Calculated properties

1. 4H-silicon carbide, carbon antisite on the silicon site complexed with a carbon self-interstitial (C_Si–Cᵢ), lowest-energy structure taken separately for each charge: DFT-HSE06 (remark: not checked against measurements) lowest principal value of the defect elastic dipole, q = +1, Fermi energy at the valence-band maximum (expansion positive) -9.8 eV, middle eigenvalue of the elastic dipole tensor, charge state +1, EF at the valence band maximum (positive for lattice expansion) -8.4 eV, largest eigenvalue of the defect force-dipole tensor at charge +1, with the Fermi level at the valence band edge (positive when the defect expands the lattice) 20.2 eV